Calculations on TmNiGe in No. 62 with r2SCAN meta-GGA yield a width of the hyperbolic range of photon energy of 0.00 eV, a chroma C* of 6, a lightness L* of 73, a redness a* of 2, a yellowness b* of 6 and a least plasma energy over polarisations of 3.31 eV.

Calculations on La2GeSi2 in No. 63 with r2SCAN meta-GGA yield a width of the hyperbolic range of photon energy of 0.00 eV, a chroma C* of 9, a lightness L* of 74, a redness a* of 4, a yellowness b* of 8 and a least plasma energy over polarisations of 2.11 eV.